Calculated properties

GdCoPb5 [P4/mmm, no. 123], biaxially strained by +1% in the (001) plane
functional: GGA-PBEsol
volume: 25.7 Å^3/atom

KNa2Cl3 [P-3m1]
functional: r²SCAN
volume: 24.7 Å^3/atom